r²SCAN+rVV10 shifted to the HSE06 gap gives Cs2TlP (Imm2) a calculated offset of the absorption onset above the band gap of 0.21 eV, a threshold energy for direct absorption of 10 per micrometer of 1.61 eV, a linear absorption coefficient (direct transitions, 589 nm) of 13 per μm and an ideal solar cell efficiency η (thickness L = 0.5 μm, direct absorption) of 23.9 %.
r²SCAN+rVV10 shifted to the HSE06 gap predicts that Rb<sub>2</sub>CeSm<sub>2</sub>Se<sub>6</sub> (C2/m) (remark: 4f levels left out) has a calculated offset of the absorption onset above the band gap of 0.20 eV, a threshold energy for direct absorption of 10 per micrometer of 2.57 eV, a linear absorption coefficient (direct transitions, 589 nm) of 0.00 per μm and an ideal solar cell efficiency η (thickness L = 0.5 μm, direct absorption) of 15.9 %.
r²SCAN+rVV10 shifted to the HSE06 gap gives Rb2BiPuSe4 (P2/m) a calculated offset of the absorption onset above the band gap of 0.50 eV, a threshold energy for direct absorption of 10 per micrometer of 3.58 eV, a linear absorption coefficient (direct transitions, 589 nm) of 0.0071 per μm and an ideal solar cell efficiency η (thickness L = 0.5 μm, direct absorption) of 10.3 %.
r²SCAN+U+rVV10 shifted to the HSE06 gap gives manganese(III) chloride (C2/c) a calculated offset of the absorption onset above the band gap of 0.01 eV, a threshold energy for direct absorption of 10 per micrometer of 2.72 eV, a linear absorption coefficient (direct transitions, 589 nm) of 0.00 per μm and an ideal solar cell efficiency η (thickness L = 0.5 μm, direct absorption) of 15.4 %.
r²SCAN+rVV10 shifted to the HSE06 gap predicts that AgMgBr<sub>4</sub> (P-1) has a calculated offset of the absorption onset above the band gap of 0.15 eV, a threshold energy for direct absorption of 10 per micrometer of 1.22 eV, a linear absorption coefficient (direct transitions, 589 nm) of 10 per μm and an ideal solar cell efficiency η (thickness L = 0.5 μm, direct absorption) of 27.6 %.
r²SCAN+rVV10 shifted to the HSE06 gap gives Cs<sub>2</sub>Cd<sub>2</sub>SeS<sub>2</sub> (C2/m) a calculated offset of the absorption onset above the band gap of 0.38 eV, a threshold energy for direct absorption of 10 per micrometer of 3.44 eV, a linear absorption coefficient (direct transitions, 589 nm) of 0.81 per μm and an ideal solar cell efficiency η (thickness L = 0.5 μm, direct absorption) of 16.5 %.
r²SCAN shifted to the HSE06 gap gives BaCaPdO<sub>3</sub> (C2/m) a calculated offset of the absorption onset above the band gap of 0.90 eV, a threshold energy for direct absorption of 10 per micrometer of 3.59 eV, a linear absorption coefficient (direct transitions, 589 nm) of 0.00 per μm and an ideal solar cell efficiency η (thickness L = 0.5 μm, direct absorption) of 3.3 %.
r²SCAN shifted to the HSE06 gap gives Li<sub>4</sub>RuSiO<sub>6</sub> (C2) a calculated offset of the absorption onset above the band gap of 0.08 eV, a threshold energy for direct absorption of 10 per micrometer of 2.06 eV, a linear absorption coefficient (direct transitions, 589 nm) of 13 per μm and an ideal solar cell efficiency η (thickness L = 0.5 μm, direct absorption) of 17.2 %.
r²SCAN shifted to the HSE06 gap gives Rb6PoO6 (R-3) a calculated offset of the absorption onset above the band gap of 0.50 eV, a threshold energy for direct absorption of 10 per micrometer of 3.33 eV, a linear absorption coefficient (direct transitions, 589 nm) of 0.00 per μm and an ideal solar cell efficiency η (thickness L = 0.5 μm, direct absorption) of 4.3 %.
r²SCAN shifted to the HSE06 gap predicts that AgCu<sub>2</sub>PS<sub>4</sub> (I-42m) has a calculated offset of the absorption onset above the band gap of 0.06 eV, a threshold energy for direct absorption of 10 per micrometer of 3.06 eV, a linear absorption coefficient (direct transitions, 589 nm) of 0.00 per μm and an ideal solar cell efficiency η (thickness L = 0.5 μm, direct absorption) of 10.4 %.
r²SCAN+rVV10 shifted to the HSE06 gap gives RbCdP (P-6m2) a calculated offset of the absorption onset above the band gap of 0.12 eV, a threshold energy for direct absorption of 10 per micrometer of 1.85 eV, a linear absorption coefficient (direct transitions, 589 nm) of 12 per μm and an ideal solar cell efficiency η (thickness L = 0.5 μm, direct absorption) of 26.1 %.
r²SCAN+U+rVV10 shifted to the HSE06 gap predicts that GdCrI<sub>6</sub> (C2) has a calculated offset of the absorption onset above the band gap of 0.21 eV, a threshold energy for direct absorption of 10 per micrometer of 2.23 eV, a linear absorption coefficient (direct transitions, 589 nm) of 2.2 per μm and an ideal solar cell efficiency η (thickness L = 0.5 μm, direct absorption) of 18.7 %.
r²SCAN shifted to the HSE06 gap predicts that La<sub>3</sub>SmN<sub>4</sub> (P2/c) (remark: 4f levels left out) has a calculated offset of the absorption onset above the band gap of 0.06 eV, a threshold energy for direct absorption of 10 per micrometer of 1.04 eV, a linear absorption coefficient (direct transitions, 589 nm) of 19 per μm and an ideal solar cell efficiency η (thickness L = 0.5 μm, direct absorption) of 25.6 %.
r²SCAN+rVV10 shifted to the HSE06 gap gives Ba6As3Br2Cl (P-3m1) a calculated offset of the absorption onset above the band gap of 0.01 eV, a threshold energy for direct absorption of 10 per micrometer of 2.47 eV, a linear absorption coefficient (direct transitions, 589 nm) of 7.4 per μm and an ideal solar cell efficiency η (thickness L = 0.5 μm, direct absorption) of 27.1 %.
r²SCAN+rVV10 shifted to the HSE06 gap gives K<sub>11</sub>Cd<sub>2</sub>Sb<sub>5</sub> (P-1) a calculated offset of the absorption onset above the band gap of 0.12 eV, a threshold energy for direct absorption of 10 per micrometer of 1.84 eV, a linear absorption coefficient (direct transitions, 589 nm) of 15 per μm and an ideal solar cell efficiency η (thickness L = 0.5 μm, direct absorption) of 29.3 %.
r²SCAN+U shifted to the HSE06 gap predicts that ZnNi<sub>2</sub>O<sub>4</sub> (P1) has a calculated offset of the absorption onset above the band gap of 0.35 eV, a threshold energy for direct absorption of 10 per micrometer of 1.70 eV, a linear absorption coefficient (direct transitions, 589 nm) of 23 per μm and an ideal solar cell efficiency η (thickness L = 0.5 μm, direct absorption) of 24.7 %.
r²SCAN shifted to the HSE06 gap gives AgScS<sub>2</sub> (R3m) a calculated offset of the absorption onset above the band gap of 0.94 eV, a threshold energy for direct absorption of 10 per micrometer of 3.23 eV, a linear absorption coefficient (direct transitions, 589 nm) of 0.00 per μm and an ideal solar cell efficiency η (thickness L = 0.5 μm, direct absorption) of 2.1 %.
r²SCAN shifted to the HSE06 gap gives BaMgRu<sub>2</sub>O<sub>8</sub> (P-3) a calculated offset of the absorption onset above the band gap of 0.05 eV, a threshold energy for direct absorption of 10 per micrometer of 2.81 eV, a linear absorption coefficient (direct transitions, 589 nm) of 0.00 per μm and an ideal solar cell efficiency η (thickness L = 0.5 μm, direct absorption) of 8.3 %.
r²SCAN shifted to the HSE06 gap gives KTb2CuS4 (Cmcm) (remark: 4f levels left out) a calculated offset of the absorption onset above the band gap of 0.38 eV, a threshold energy for direct absorption of 10 per micrometer of 3.69 eV, a linear absorption coefficient (direct transitions, 589 nm) of 0.018 per μm and an ideal solar cell efficiency η (thickness L = 0.5 μm, direct absorption) of 10.4 %.
r²SCAN shifted to the HSE06 gap predicts that LaCuO<sub>3</sub> (P4/mbm) has a calculated offset of the absorption onset above the band gap of 0.60 eV, a threshold energy for direct absorption of 10 per micrometer of 2.28 eV, a linear absorption coefficient (direct transitions, 589 nm) of 0.00 per μm and an ideal solar cell efficiency η (thickness L = 0.5 μm, direct absorption) of 11.7 %.
r²SCAN+rVV10 shifted to the HSE06 gap gives Na₂DyHoTe₄ (No. 10) (remark: 4f levels left out) a calculated offset of the absorption onset above the band gap of 1.09 eV, a threshold energy for direct absorption of 10 per micrometer of 2.94 eV, a linear absorption coefficient (direct transitions, 589 nm) of 0.00 per μm and an ideal solar cell efficiency η (thickness L = 0.5 μm, direct absorption) of 3.6 %.
r²SCAN shifted to the HSE06 gap predicts that ordered Rb<sub>0.75</sub>Li<sub>0.25</sub>Si (Pnma) has a calculated offset of the absorption onset above the band gap of 0.18 eV, a threshold energy for direct absorption of 10 per micrometer of 2.37 eV, a linear absorption coefficient (direct transitions, 589 nm) of 0.58 per μm and an ideal solar cell efficiency η (thickness L = 0.5 μm, direct absorption) of 19.5 %.
r²SCAN shifted to the HSE06 gap predicts that Zr<sub>3</sub>Pt<sub>4</sub>Sb<sub>4</sub> (I-42m) has a calculated offset of the absorption onset above the band gap of 0.57 eV, a threshold energy for direct absorption of 10 per micrometer of 2.18 eV, a linear absorption coefficient (direct transitions, 589 nm) of 4.4 per μm and an ideal solar cell efficiency η (thickness L = 0.5 μm, direct absorption) of 15.4 %.
r²SCAN+U shifted to the HSE06 gap gives FeSb<sub>4</sub>O<sub>12</sub> (P1) a calculated offset of the absorption onset above the band gap of 0.08 eV, a threshold energy for direct absorption of 10 per micrometer of 2.61 eV, a linear absorption coefficient (direct transitions, 589 nm) of 0.00 per μm and an ideal solar cell efficiency η (thickness L = 0.5 μm, direct absorption) of 17.2 %.